α-cristobalite SiO2(101) with 4.9 single silanols per nm², reaction O-SiMe2(NMe2)* + NH2 → O-SiMe(NMe2)(CH2)* + NH3 (hydrogen abstraction by a radical; following O-H* + SiMe2(NMe2)2 → O-SiMe2(NMe2)* + HNMe2; the grafted Si is bonded to one O of the surface), 1.63 nm² cell by transition-state theory on ωB97M-V//r2SCAN+rVV10 (remark: not checked against measurements; depends on whether the radical takes a hydrogen bond) => log10 of the rate of crossing the barrier in s⁻¹ (from the gas at 1 Torr, per free site, 100 °C) -1.7, log10 of the rate of crossing the barrier in s⁻¹ (from the gas at 1 Torr, per free site, 200 °C) -0.6, log10 of the rate of crossing the barrier in s⁻¹ (from the gas at 1 Torr, per free site, 300 °C) 0.1, log10 of the rate of crossing the barrier in s⁻¹ (from the gas at 1 Torr, per free site, 400 °C) 0.6, log10 of the rate constant of crossing the barrier in s⁻¹ (from the adsorbed state, 100 °C) 5.2, log10 of the rate constant of crossing the barrier in s⁻¹ (from the adsorbed state, 200 °C) 6.6
interstitial H in amorphous In-Ga-Zn oxide (In:Ga:Zn = 1:3:2) by HSE06 (relaxed in HSE06) (remark: a learned potential made the glass; not checked against measurements; the RPA puts such levels lower in energy) => standard deviation over sites of the transition level (+1/-1, counting only the hydride at -1) 0.11 eV